## YbGdCu<sub>4</sub> (I-4m2)
TM results
remark: 4f moments left out
net magnetic moment: 1.22 μB per atom

## UNI (P4/nmm), nanosheet, 2 layers
HISS results
net magnetic moment: 0.67 μB per atom

## LaCoRhPt<sub>3</sub> (Imma)
HSE12s results
remark: not the ground state
net magnetic moment: 0.51 μB per atom

## (100)-oriented Cs<sub>2</sub>RhF<sub>4</sub>Cl<sub>2</sub> surface (I4/mmm), 3.5 Å film
HSE03 results
net magnetic moment: 0.11 μB per atom

## (11-20)-oriented corundum-type V<sub>2</sub>O<sub>3</sub> surface (R-3c), 4.8 Å film
PBEsol results
net magnetic moment: 0.44 μB per atom

## Fe3Al2B2 (Cmmm)
r2SCAN results
net magnetic moment: 0.34 μB per atom

## (001)-oriented LuVO<sub>3</sub> perovskite surface, 5.1 Å film
r2SCAN results
net magnetic moment: 0.40 μB per atom

## alpha-Fe<sub>2</sub>O<sub>3</sub>
HSEsol results
net magnetic moment: 2.00 μB per atom
measured: saturation moment per atom = 0.002 μB (α (hematite), in a saturating field, along perpendicular to [111], weak ferromagnetic moment of canted antiferromagnet)